First-principles data

Q: What does PBE+U give for Gd$_{2}$Au$_{2}$Al$_{6}$Si$_{3}$ (I4mm)?
A: The largest spin moment on one atom is 6.960 μB.